Calculations on N$_{\mathrm{Ga}}$ in wurtzite GaN (charge -2, spin 1, about C1 symmetry, nucleus: N with 1 N at 1.27 Å and 1 Ga at 1.91 Å, part of the defect and with the most spin) with r2SCAN on HSE06 geometries (remark: the state is in doubt; the ground state is unsure; in a test radical the isotropic part was over 25% off the all-electron value) yield an isotropic ¹⁴N hfcc of 48.8 MHz and an axial part b of the ¹⁴N hyperfine interaction (A∥ = a$_{iso}$ + 2b) of -14.8 MHz.

Calculations on interstitial Ru in HfSiO4 (I41/amd) (in the lowest form on its migration path) with PBEsol (remark: not checked against measurements) yield a relaxation volume ΔV$_{rel}$ of the +2 charge state, Fermi energy at the valence band edge of 9.0 Å^3 and a relaxation volume for q = +2, E$_{F}$ at the CBM of 16.3 Å^3.

Calculations on Ge$_{\mathrm{Y}}$ in cubic Y$_{2}$O$_{3}$ (Ia-3) (6-fold O-coordinated Y site, mean distance 2.28 Å, total magnetic moment 1 μB for q = 0 and 0 μB for q = -1) with HISS (remark: one charge is never the lowest (negative U); such values missed their lab check) yield a vertical photoluminescence energy for electron capture at charge 0 of 0.91 eV and a vertical optical transition energy for electron ionization at q = -1 of 4.28 eV.

Calculations on an O atom (bonded to 3 In and 1 Ga; 3.42 Å from the defect) at interstitial H (charge -1; as a hydroxyl; nearest metals In at 2.4 Å, Ga at 2.4 Å, Ga at 2.5 Å, Ga at 2.8 Å and Ga at 3.1 Å) in amorphous In-Ga oxide (In:Ga = 1:1) with r2SCAN (remark: such values missed their lab check; a learned potential made the glass; it may ionize in a larger cell; metals trap two of the electrons, and in HSE06 such forms are almost never as stable as charge +1) yield a C_Q(¹⁷O) of 3.17 MHz and an electric-field-gradient (EFG) asymmetry η of 0.52.

With harmonic transition-state theory on optB88-vdW//rev-vdW-DF2, we obtain for the step NH$_{3}$* → NH$_{2}$* + H* on DMBD-precovered Ru(10-15) (1.2 DMBD/nm²) (1.69 nm² cell, dmbd: 2,3-dimethylbutadiene) (remark: the same calculation in rev-vdW-DF2 missed its lab check on clean surfaces' barriers) a lg(k$_{fwd}$/s⁻¹) at 200 °C of 5.3, a lg(k$_{fwd}$/s⁻¹) at 300 °C of 6.5, a lg(k$_{fwd}$/s⁻¹) at 400 °C of 7.3 and a log10(k$_{rev}$/s⁻¹) at 300 °C, per site at unit coverages of -0.1.

With HSE06, we obtain for zinc- and tin-codoped wurtzite GaN, with 25% and 25% of cation sites occupied, respectively (stress-free, Ga$_{24}$Zn$_{12}$Sn$_{12}$N$_{48}$ SQS supercell, one configuration) (remark: not checked against measurements) an ε$_{11}$^S (static, ⊥ c) of 10.85 and a static relative permittivity ε$_{r}$ along c at constant strain of 12.02.

Calculations on P$_{\mathrm{i}}$ in WSi$_{2}$ (I4/mmm) (ground-state configuration, 4 Si and 3 W around P, matrix Si forced out of lattice positions, P supplied by PH$_{3}$ with loss of H$_{2}$) with r2SCAN (remark: not checked against measurements) yield a solution energy without ZPE correction of 6.64 eV and a zero-point-corrected energy of solution ΔE$_{sol}$ of 6.47 eV.

With r2SCAN, we obtain for an In atom (bonded to 5 O; 3.85 Å from the defect) at an O vacancy with one H 3.3 Å away (charge -1; as H on metal; the missing O was bonded to 3 In and 1 Zn; the metals nearest to the vacant site are In at 1.8 Å, In at 1.9 Å, In at 2.0 Å, In at 3.4 Å and In at 3.5 Å) in amorphous In-Zn oxide (In:Zn = 2:1) (remark: such values missed their lab check, which had only other elements; a learned potential made the glass; metals trap two of the electrons, and in HSE06 such forms are almost never as stable as charge +1) a ¹¹⁵In nuclear quadrupole coupling constant (C_Q) of 182 MHz and an electric-field-gradient (EFG) asymmetry η of 0.41.

With RPBE-D3//r2SCAN+rVV10, we obtain for CH4 adsorbed on hydroxylated tetragonal SrTiO3(001), SrO-ended, with 3.3 OH that bridge two Sr and 3.3 lattice OH per nm² (coverage 0.83 per nm², intact) (remark: not checked against measurements; the real surface's reconstruction is left out; the surface is metastable, as it has a lower form) a ΔE$_{ads}$ (negative means binding) of -0.26 eV.

Calculations on SiFI3* → SiI3* + F* on the Si-terminated (10-11) surface of hexagonal MoSi2 with r2SCAN+rVV10//rev-vdW-DF2 (remark: not checked against measurements; the surface itself rearranges; an adsorbate has partly split) yield a reaction energy with each species adsorbed separately of -1.03 eV.

With r2SCAN ΔSCF, we obtain for an O atom (bonded to 1 Si at 1.61 Å and 1 Ti at 1.96 Å with an angle of 130°; 2.4 Å from the defect's centre; 2.0 Å into the amorphous SiO2 from the electrode's outer plane) at an O vacancy (2.0 Å into the amorphous SiO2 from the electrode's outer plane) in a stack of metal-insulator-metal stack (amorphous SiO$_{2}$, TiN(001) electrodes, O excess of 1.7 atoms/nm²) (remark: atoms' shifts narrowly missed their lab check; one small model of the interface; the oxide's binding energies are probably too high) a Fermi-level-referenced O 1s binding energy (calibrated with one measured line) of 530.55 eV.

Calculations on an H atom (neighbours In at 1.88 Å (which has 4 O); nearest O at 2.59 and 2.74 Å) at interstitial H (charge -1; as H on metal; nearest metals In at 1.9 Å, In at 2.7 Å, In at 2.9 Å, In at 3.1 Å and In at 3.2 Å) in In$_{2}$O$_{3}$ in the amorphous phase with LAK on r2SCAN geometries (remark: such values missed their lab check, which had only other elements; a learned potential made the glass; usually not the lowest form at this charge) yield a ²H quadrupole coupling constant C_Q of 0.036 MHz and an electric-field-gradient (EFG) asymmetry η of 0.22.

With RPBE + harmonic transition-state theory on rescaled r2SCAN geometries and vibrations, we obtain for interstitial I (I$_{\mathrm{i}}$) diffusion in OsAl (Pm-3m) (I on the Al sublattice in equilibrium, displaced Al ejected, ambient 1 bar of I2, dilute-limit, compound formation neglected) (remark: not checked against measurements; the lowest interstitial has a host atom off its site, which may take a high barrier to reach; the small cell strains the interstitial, raising its energy; the small cell strains the saddle, raising its energy; one saddle of the network is mostly a move of host atoms, with an assumed prefactor; reaching this path from the most stable site may cost more) a log10 permeability in atoms/(m·s) at 100 °C of -133.4, a log10 permeability in atoms/(m·s) at 400 °C of -66.4 and a log10 permeability in atoms/(m·s) at 800 °C of -35.3.

Calculations on Ir$_{\mathrm{i}}$ in baddeleyite-type HfO$_{2}$ (charge 0, spin 1/2, about C1 symmetry, nucleus: O with 3 Hf at 2.05 to 2.18 Å and 1 Ir at 2.47 Å, 2.47 Å from the atom with the most spin) with DD-PBE0 on HSE06 geometries (remark: this charge is never the stable one; the sign means little, as η is near 1) yield an oxygen-17 quadrupole coupling constant (QCC) of 1.30 MHz.

With r2SCAN ΔSCF, we obtain for V$_{\mathrm{Ge}}$–H$_{\mathrm{i}}$ in alpha-quartz GeO$_{2}$ (charge -3, atom: O with 1 Ge at 1.69 Å, 1.5 Å from the defect) (remark: such values missed their lab check; an unsure alignment) an E$_{B}$(O 1s) − E$_{B}$(O 1s, perfect crystal) of -3.87 eV and an initial-state component of the oxygen 1s XPS chemical shift, referenced to the defect-free host of -3.64 eV.

Calculations on wurtzite Al0.67Sc0.33N with Ca on 8.33% of the cation sites and Ti on 8.33% of the cation sites (stress-free, one quasi-random Al24Sc16Ti4Ca4N48 cell) with r2SCAN+rVV10 yield an effective coordination number (ECN) of Ca of 4.1, an average bond length l$_{av}$ of Ca of 2.277 Å, an effective coordination number (ECN) of N of 3.6 and an average bond length l$_{av}$ of N of 1.966 Å.